DFT results

HfWO5 (space group Pm), +2% biaxial strain in the (001) plane, other dimensions held
functional: DFT (PBE)
calculated smallest direct gap: 0.830 eV

LaBaAlTiO6 (space group F-43m)
functional: B3LYP
calculated smallest direct gap: 4.679 eV

Hf3ZrO8 (space group P-4m2), +1.6% biaxial strain in the (100) plane, other dimensions held
functional: PBE0@PBE
calculated smallest direct gap: 7.033 eV

InAlO3 (space group P63/mmc)
functional: HSE06+D3(BJ)
calculated smallest direct gap: 4.102 eV

MgCdF4 (space group Cmmm), +1.5% biaxial strain parallel to (010)
functional: DFT-LDA
calculated smallest direct gap: 4.212 eV

In2Al5AsSb4P2 (space group Cm)
functional: DFT (PBEsol)
calculated smallest direct gap: 0.558 eV

Ba2TiSnO6 (space group Amm2), +2.4% strain along the [001] axis, no transverse cell relaxation
functional: HSEsol
calculated smallest direct gap: 4.020 eV

Sn3MgO4 (space group Amm2)
functional: PBE+D3(BJ)
calculated smallest direct gap: 2.027 eV

half-Heusler ZrCoBi, -1.5% strain applied along the [001] axis
functional: GW (G₀W₀@PBEsol)
calculated smallest direct gap: 1.826 eV

InGa5P6 (space group P3m1), applied [1-100]–[11-20] shear of +1.8%
functional: PBE0@PBE
calculated smallest direct gap: 2.311 eV

alpha-alumina (space group R-3c), -1.2% biaxial strain parallel to (0001)
functional: HSE06@PBE
calculated smallest direct gap: 7.958 eV
measured: unstrained Al2O3 (α (corundum), R-3c): band gap = 9.0 eV (approximate value)

SnSi4C5 (space group P3m1), +1.5% biaxial strain parallel to (0001)
functional: HSE06@PBE
calculated smallest direct gap: 3.464 eV